## hydroxylated monoclinic HfO2(-111) surface (2.3 terminal OH/nm², 2.3 bridging OH/nm²), N atom (in C8H24N4Ta; bonded to 2 C and Ta; one of 3 alike) of the adsorbed product of the step O-H* + Ta(NMe2)5 → O-Ta(NMe2)4* + HNMe2, at a coverage of 0.76/nm²
PBEsol ΔSCF on r²SCAN+rVV10 geometries results
remark: its lab check passed, but had no case like this; the product may have lower forms
N 1s binding energy (referenced to the vacuum level of the adsorbate-free surface, calibrated to one measured line): 403.14 eV

## gas-phase dissociative electron attachment e⁻ + Sc(allyl)3 → Sc(allyl)2⁻ + allyl
r²SCAN-D4//ωB97X-D3(BJ) results
remark: not checked against measurements; a ground state's spin is unsure
Eth (thermochemical, 0 K): 2.43 eV

## unmodified AlN (10-10) surface, ordered monolayer of the phosphonic acid C2H7O3P (R-PO(OH)2 → RPO3H* + H*, R = ethyl, H* on a surface anion), 4.32 molecules/nm², 2 per cell
r²SCAN+rVV10 on rev-vdW-DF2 geometries results
remark: this kind of calculation missed its lab check; such changes were mostly too negative; protons moved, so the layer isn't quite the equation's product; the molecules pull a cation off the surface, and may etch it
surface-dipole contribution to the work function change on coating (vacuum-level step, no band bending): -0.61 eV

## amorphous In-Ga oxide (In:Ga = 1:5), In atom (bonded to 5 O and 1 H; to 5 O without the defect; 2.19 Å from the defect) at interstitial H (charge -1; as H on metal; nearest metals Ga at 1.5 Å, In at 2.2 Å, Ga at 2.7 Å, Ga at 3.1 Å and Ga at 3.2 Å)
LAK on r²SCAN geometries results
remark: such values missed their lab check, which had only other elements; a learned potential made the glass; usually not the lowest form at this charge
¹¹⁵In quadrupole coupling C_Q (eQV_zz/h): -223 MHz

## gas-phase reaction Ru(C2H5)Cp(CO)2 + SiH3OH → Ru(OSiH3)Cp(CO)2 + C2H6, second reactant: a molecular model of a lone silanol, in its smallest model; surface modeled: silica
ωB97M-V//ωB97X-D3(BJ) results
Eckart tunnelling factor κ at 100 °C for the highest TS: 1.2
Eckart tunnelling factor κ at 200 °C for the highest TS: 1.1
Eckart tunnelling factor κ at 300 °C for the highest TS: 1.1
Eckart tunnelling factor κ at 400 °C for the highest TS: 1

## ZrHCl3* → ZrCl3* + H* over the clean Al-terminated D023-ZrAl3(110) surface
r²SCAN+rVV10//rev-vdW-DF2 results
remark: the same calculation in rev-vdW-DF2 missed its lab check
barrier height from the adsorbed reactant to the transition state: 0.78 eV

## H-terminated Ge(110) except at the reaction site, reaction Br* + H* → HBr(g) (recombinative desorption) at two top atoms that face each other across a trough (Ge-Br and Sn-H), in-plane supercell area 1.36 nm²
RPBE//r²SCAN+rVV10 results
remark: r2SCAN+rVV10 missed its lab check on barriers; no saddle was found
barrier height: 1.53 eV
energetic span of the reaction path, desorption included (largest rise from any state to a later one): 1.57 eV

## cubic scandium oxide (space group Ia-3), vacancy on the O sublattice (V_O), μ_tot(q = +2) = 0 μB, μ_tot(q = +1) = 1 μB
r2SCAN results
remark: such barriers missed their lab check, and real ones can be far lower
classical electron-capture energy barrier from the crossing of the configuration-coordinate curves, initial charge +2: 0.15 eV
Marcus barrier height for electron trapping at the defect with charge +2: 0.13 eV
classical hole capture barrier at charge +1 from the configuration coordinate diagram: 0.67 eV
Marcus hole-capture barrier, q = +1: 0.61 eV